DFT results

Compound, Space group, System, Method, Work of adhesion to sapphire(0001) by r2SCAN+rVV10 [J/m²], Wetting ratio with sapphire(0001) by r2SCAN+rVV10
Ti3P, Cmcm, partner: sapphire(0001), r²SCAN+rVV10, 2.18, 0.43